Calculated properties

| formula | system | method | remark | lower bound of log10 of the oxidized-Cu-to-SiO2 uptake-rate ratio at 150 °C | lower bound of log10 of the oxidized-Cu-to-SiO2 uptake-rate ratio at 250 °C | lower bound of log10 of the oxidized-Cu-to-SiO2 uptake-rate ratio at 350 °C | upper limit of the base-10 logarithm of the uptake rate on oxidised copper relative to SiO2 at 150 °C | upper limit of the base-10 logarithm of the uptake rate on oxidised copper relative to SiO2 at 250 °C | upper limit of the base-10 logarithm of the uptake rate on oxidised copper relative to SiO2 at 350 °C |
|---|---|---|---|---|---|---|---|---|---|
| Cu with native oxide, represented by Cu2O(100) bearing 5.6 bridging OH/nm², compared to a-SiO2 bearing 4.1 OH/nm² | initial uptake of (1,3-cyclohexadiene)(p-cymene)ruthenium with no inhibitor, precursor pressure at the surface 10 Pa | transition-state theory on r2SCAN+rVV10 (no better than guessing on published processes) | this method missed its lab check on sticking probabilities; first steps on ideal surfaces, not a film's selectivity; one patch of a glass that a learned potential made; the limits are for a further step that takes 1 s or no time; the slab has a lower form; this approach missed its lab check on selectivity; uptake on SiO2 may be too low; uptake on oxidised Cu may be too low | -12.6 | -12.8 | -12.9 | 7.1 | 1.8 | 3.7 |